First-principles data

Compound, Space group, Method, Result
ZnSn(BO3)2, R-3, r²SCAN, mean Bader basin volume (Zn) 8.8 Å³; mean Bader basin volume (Sn) 9.7 Å³; mean Bader basin volume (B) 1.5 Å³; mean Bader basin volume (O) 12.5 Å³
KCuTiTeSeS, P21/m, r²SCAN, mean Bader basin volume (K) 21.6 Å³; mean Bader basin volume (Cu) 13.6 Å³; mean Bader basin volume (Ti) 9.9 Å³; mean Bader basin volume (Te) 38.0 Å³; mean Bader basin volume (Se) 31.6 Å³; mean Bader basin volume (S) 26.9 Å³
PbBi6Te10, R-3m, r²SCAN+rVV10, mean Bader basin volume (Pb) 27.2 Å³; mean Bader basin volume (Bi) 27.4 Å³; mean Bader basin volume (Te) 40.2 Å³
Mg4InGa5, P4/mmm, r²SCAN, mean Bader basin volume (Mg) 6.8 Å³; mean Bader basin volume (In) 22.4 Å³; mean Bader basin volume (Ga) 28.6 Å³
Pu2Rh2In, P4/mbm, r²SCAN, mean Bader basin volume (Pu) 20.4 Å³; mean Bader basin volume (Rh) 21.2 Å³; mean Bader basin volume (In) 23.2 Å³
SrCa5Ag6, P2/m, r²SCAN, mean Bader basin volume (Sr) 20.4 Å³; mean Bader basin volume (Ca) 15.3 Å³; mean Bader basin volume (Ag) 35.4 Å³
C10H8N2O4Zn, P-1, r²SCAN+rVV10, mean Bader basin volume (N) 10.0 Å³; mean Bader basin volume (H) 6.0 Å³; mean Bader basin volume (Zn) 9.2 Å³; mean Bader basin volume (C) 10.1 Å³; mean Bader basin volume (O) 14.3 Å³
YTaCo4B4, P4/mmm, r²SCAN, mean Bader basin volume (Y) 13.6 Å³; mean Bader basin volume (Ta) 11.9 Å³; mean Bader basin volume (Co) 10.5 Å³; mean Bader basin volume (B) 9.5 Å³